Calculated properties

With r2SCAN on HSE06 geometries, we obtain for the point defect $\mathrm{Ta_{Ga}}$ in monoclinic gallium oxide (charge +1, spin 1/2, on the Ga site with 6 O at a mean 2.00 Å, about Cs symmetry, nucleus: Ta with 6 O at 1.97 to 2.14 Å, part of the defect and with the most spin) (remark: transition-metal guests' couplings missed their lab check; sensitive to the k-mesh; rough, as it's sensitive to the k-mesh; the orbital term is left out, and may be large; the isotropic part lacks core polarization; in a test radical the isotropic part was over 25% off the all-electron value) a tantalum-181 axial hyperfine constant (A∥ − a)/2 of -58.9 MHz.
Calculations on the ligand transfer F* + CCl4 → Cl* + CFCl3, which hands Cl to a top Hf atom (originally bonded to 5 F and 1 O) on amorphous HfO$_{2}$ with 6.7 F/nm² (1.19 nm² cell) with r2SCAN+rVV10 (remark: its electronic state is in doubt; one patch of a glass that a learned potential made; the saddle may be that of another motion; the surface is metastable, as it has a lower form) yield a zero-point energy contribution to the activation energy from the adsorbed state of 0.00 eV and a change in zero-point energy from the separated reactants to the transition state of 0.02 eV.
With r2SCAN meta-GGA, we obtain for a-Ga-Zn-O (cation ratio Ga:Zn = 2:1) (defect-free) (remark: such values missed their lab check; a learned potential made the glass) a mean size of the quadrupole coupling C_Q of ⁶⁷Zn, highest of 8 quenched samples of 25.5 MHz, a 1σ spread of the average magnitude of the ⁶⁷Zn nuclear quadrupole coupling constant (C_Q) over 8 quenched structures of 2.0 MHz, a mean size of the quadrupole coupling C_Q of ⁷¹Ga, mean over 8 quenched samples of 16.0 MHz, a gallium-71 mean absolute C_Q (min of 8 quenched samples) of 15.0 MHz, a mean size of the quadrupole coupling C_Q of ⁷¹Ga, highest of 8 quenched samples of 16.8 MHz and a 1σ spread of the average magnitude of the ⁷¹Ga nuclear quadrupole coupling constant (C_Q) over 8 quenched structures of 0.8 MHz.
Calculations on interstitial Cl in amorphous In-Ga oxide (In:Ga = 2:1) (mean over sites) with r2SCAN meta-GGA (remark: a learned potential made the glass; not checked against measurements; a lower hop is often missed; one hop doesn't show how mobile it is; the sites that gave a value needn't be typical) yield a lowest single-hop migration barrier of Cl, charge -1 of 1.33 eV.
With PBEsol on HSE06 geometries, we obtain for $\mathrm{Ni_{i}}$–$\mathrm{Zn_{Si}}$ in silicon (charge -1, spin 1/2, about Cs symmetry, nucleus: Zn with 4 Si at 2.31 to 2.52 Å and 1 Ni at 2.38 Å, part of the defect, 2.38 Å from the atom with the most spin) a ⁶⁷Zn quadrupolar coupling constant C$_{Q}$ of 32.8 MHz and a local spin population from Voronoi analysis of 0.080 electrons.
With ωB97M-V/C-PCM//B3LYP-D4 with no outer waters and a literature proton hydration energy, we obtain for the formation of neutral [Au(C$_{3}$H$_{4}$N$_{2}$)(OH)] and H⁺ from the [Au(C$_{3}$H$_{4}$N$_{2}$)(H$_{2}$O)]⁺ cation in water (ligand, in any protonation state: imidazole) (remark: the same calculation in ωB97M-V/SMD missed its lab check) a pK_a at 25 °C of 1.7.
Calculations on Sc on Al's site in Al7BN8 [Cm] (an ordered alloy, on the 4b site with 4 N neighbours at a mean 1.90 Å, with the pure elements as reservoirs) with r2SCAN with HSE06 band edges (remark: not checked against measurements) yield a midgap formation energy of 0.13 eV and a favoured charge state with the Fermi energy at the middle of the band gap of 0.00 e.
Calculations on the reaction AlMe2* → AlMe* + Me* (further dissociation; following AlMe3 → AlMe2* + Me*; the grafted Al is bonded to three N and one Si of the surface) on bare β-Si3N4(0001) (1.50 nm² cell) with transition-state theory on rev-vdW-DF2//r2SCAN+rVV10 (remark: not checked against measurements; a ligand had already left the adsorbed group, unlike in the equation; a lower path may exist; the starting fragment isn't quite the equation's) yield a log10 of the barrier-crossing rate constant (k in s⁻¹) at 100 °C of -2.8, a log10 of the barrier-crossing rate constant (k in s⁻¹) at 200 °C of 0.4, a log10 of the barrier-crossing rate constant (k in s⁻¹) at 300 °C of 2.5 and a log10 of the barrier-crossing rate constant (k in s⁻¹) at 400 °C of 3.9.
With r2SCAN meta-GGA, we obtain for a Zn atom (bonded to 4 O; 2.56 Å from the defect) at an O vacancy with one H 4.1 Å away (charge +1; as H on metal; the missing O was bonded to 2 Ga and 1 Zn; the metals nearest to the vacant site are Zn at 2.0 Å, Ga at 2.5 Å, Ga at 3.3 Å, In at 3.6 Å and In at 3.7 Å) in low-density non-crystalline InGaZnO$_{4}$ (mass density 4.75 g/cm³) (remark: not checked against measurements; a learned potential made the glass; includes a lasting rearrangement of the glass; without the cell's charged background, about 0.2 eV higher per unit of positive charge; with the core hole its sign may differ) an initial-state contribution to the Zn 1s binding energy shift from the average over Zn atoms in the defect-free film of 0.17 eV and a defect-induced initial-state shift in the Zn 1s binding energy of the same atom of -0.25 eV.
Calculations on Sc in place of one Pd atom in the top plane of the Pd(100) surface with rev-vdW-DF2 (remark: this method missed its lab check on pure metals) yield a substitution energy E$_{sub}$ (Sc on the Pd site, elemental solid reference states) of -3.48 eV and a solute segregation energy (zero at the corresponding site 3.9 Å deep, negative where this site is more stable) of 0.28 eV.
Calculations on a free-standing (0001) nanofilm (thickness 0.66 nm) of tantalum disilicide [P6$_{2}$22, No. 180] (3 atomic layers, 300 K, current along [10-10]) with PBEsol on rescaled r2SCAN geometries (remark: not checked against measurements) yield a width-normalized ballistic conductance at ΔE$_{F}$ = -0.2 eV of 6.88 G₀/nm, a width-normalized ballistic conductance at ΔE$_{F}$ = -0.1 eV of 7.02 G₀/nm, a width-normalized ballistic conductance at ΔE$_{F}$ = +0.1 eV of 5.70 G₀/nm and a width-normalized ballistic conductance at ΔE$_{F}$ = +0.2 eV of 5.60 G₀/nm.
Calculations on Si–O bond breaking by HF$_{2}$⁻ in aqueous solution for Si(CH$_{2}$SiH$_{3}$)(OH)$_{2}$–OSiH$_{3}$, a cluster model of a low-k dielectric film or silane monolayer (3 further explicit waters, etchant at 1 mol/L, associative path) with ωB97M-V/SMD//B3LYP-D4 (remark: this method missed its lab check) yield an electronic energy of TS1 (Si–F bond formation) relative to the isolated reactants of -21.6 kJ/mol, an E$_{elec}$ rel. to isolated reactants (INT, adduct) of -37.2 kJ/mol and an electronic energy of the second transition state (Si–O bond breaking with hydrogen transfer) with respect to the isolated reactants of -14.5 kJ/mol.